Calculated properties

ordered GaTe0.5Se0.5, free-standing 2D crystal, 180°-twisted bilayer, Se-on-Te stacking
functional: rev-vdW-DF2
calculated band gap: 0.78 eV

Br2 Ca1 Pb1 Se2 Tl2 (space group R3m, No. 160), superlattice with 1/1 periodicity
functional: MVS
calculated band gap: 1.42 eV